Within rev-vdW-DF2, AlInSb₂ (P6₃mc) is found to have a formation enthalpy of 0.04 eV/atom.
Within LDA, IrCaSr₂S₆ (P2₁/c) (remark: doubtful: it includes the strain energy of another functional's geometry) is found to have a formation enthalpy of -1.50 eV/atom.
Na₄C₄P₃N (Pmm2) was studied in MACE-MPA-0 (machine-learned potential) (remark: doubtful: it relaxed to a cell whose proportions differ from the given one's by over 8%), where its formation enthalpy equals 0.42 eV/atom.
Within HSE06, Mn₂Zn₅Sb (I4mm) (remark: not the ground state; doubtful: it includes the strain energy of another functional's geometry) is found to have a formation enthalpy of 0.09 eV/atom.